DFT results

| Formula | Space group | Case | Method | E<sub>form</sub> [eV] |
|---|---|---|---|---|
| Ba<sub>2</sub>O<sub>5</sub>Sc<sub>2</sub> | Ima2 | V<sub>O</sub><sup>×</sup> center, under oxygen-rich conditions | DFT (r2SCAN) | 6.1 |
| CaHfN2 | R-3m | neutral N vacancy, N-rich | DFT (r2SCAN) | 3.6 |
| Cu2GaS3 | Cc | neutral Cu vacancy, Cu-rich | r²SCAN+rVV10 | 1.6 |
| O<sub>7</sub>Sn<sub>2</sub>Sr<sub>3</sub> | Cmcm | V<sub>O</sub><sup>×</sup> center, under oxygen-rich conditions | DFT (r2SCAN) | 4.6 |
| Ca3AuN | Pm-3m | neutral N vacancy, N-rich | DFT (r2SCAN) | 2.4 |
| ZnGa2SiN4 | I-42m | neutral N vacancy, N-rich | DFT (r2SCAN) | 4.7 |
| double perovskite La<sub>2</sub>O<sub>6</sub>RhZn | - | V<sub>O</sub><sup>×</sup> center, under oxygen-rich conditions | DFT (r2SCAN) | 2.9 |